Computed values

Cu in Fm-3m, randomly distributed C interstitials, 12.0 for every 100 atomic sites of the perfect crystal by DFT-PBEsol => typical C–C nearest-neighbor distance 2.87 angstrom, typical separation of C from its nearest Cu neighbour 1.89 angstrom, typical Cu–Cu nearest-neighbor distance 2.49 angstrom
NiAl in Pm-3m, randomly placed interstitial C atoms, 2.8 per 100 lattice sites, begun on the site that a DFT search chose by DFT-PBEsol (remark: the interstitials may not be on their most stable site; many interstitials left their starting site) => typical C–C nearest-neighbor distance 4.27 angstrom, typical separation of C from its nearest Al neighbour 1.89 angstrom, typical separation of C from its nearest Ni neighbour 1.93 angstrom, typical Al–Al nearest-neighbor distance 2.81 angstrom, typical separation of Al from its nearest Ni neighbour 2.45 angstrom, typical Ni–Ni nearest-neighbor distance 2.79 angstrom